4H-SiC [P63mc], Sr on Si's site, 4H polytype, quasi-cubic (k) Si site, charge -2, no free-carrier scattering, 1e20 defects/cm³, averaged over directions by HSE06 (partly with r²SCAN force constants) + T-matrix and Boltzmann transport (remark: the same calculation in r2SCAN missed its lab check on dopants that give free carriers; the defect's scattering is probably a little low; may not be converged in the phonon mesh; from a small supercell, whose images affect the defect strongly) -> lattice thermal conductivity κL at 200 K 208 W/mK, lattice thermal conductivity κL at 400 K 118 W/mK, lattice thermal conductivity κL at 600 K 87.1 W/mK